Computed values

LiNi2CrO4 (space group P-1) | r2SCAN+U | heat of formation: -1.78 eV/atom